AgSi2P3(101) [Cc] by r²SCAN -> surface energy 0.69 J/m²
Cs2CuAu2(001) [Cmce] by r2SCAN+rVV10 -> work function 2.14 eV
Sb2Si2O7(001) [C2/m] by r²SCAN (remark: may be polar) -> surface energy 2.19 J/m²
ScTi3C3N [P4/nmm] by r²SCAN -> shear modulus 188 GPa, Young's modulus 450 GPa
RuB2 [Pmmn], dilute Si solute by r²SCAN -> heat of solution of Si 1.55 eV, heat of solution of Si at saturation 2.06 eV, change of volume by one atom of Si 8.0 Å³, binding energy of Si with a vacancy 1.33 eV
Pt2BP7F24 [R3m], (10-10) surface by r2SCAN+rVV10 -> surface energy 0.11 J/m²
KBa4Sr3Bi3Te3 [R3], (10-11) surface by r2SCAN+rVV10 (remark: may be polar) -> surface energy 0.67 J/m²
Tc3CO [P-3m1] by GGA-PBEsol -> density 9.09 g/cm³, energy above competing phases 5 meV/atom, states at Fermi level 0.21 per eV per atom
NbMo6S8 [P-1] by r²SCAN -> bulk modulus 67 GPa
Ba12MoSn4P10Cl [P1] by r2SCAN+rVV10 -> volume 32.1 Å³ per atom
La2Mo3O12 [C2/c], neutral O vacancy defect (Vac_O), O-rich by r²SCAN -> defect formation energy 4.33 eV
Y2Be2SiO7 [C2/c] by r²SCAN -> net moment 0.00 μB per atom
SrHfPd2(001) [P4/mmm] by r²SCAN -> work function 2.12 eV
BaPdPt2 [R-3m], neutral Pd vacancy defect (Vac_Pd), Pd-rich by GGA-PBEsol -> defect formation energy 0.80 eV
Sc2Hf3Ir3Cu2Sn2Sb3 [R3m] by r²SCAN -> density 10.45 g/cm³, energy above competing phases 15 meV/atom, cohesive energy 5.55 eV/atom
Nb4Mo14Ru2B20H [P1], non-spin-polarized by r²SCAN -> volume 10.3 Å³ per atom